Simulation summary

crystal	symmetry	method	formation energy from the elements [eV atom⁻¹]
BaCa2F6	I4/mmm, no. 139	DFT-r2SCAN	-4.18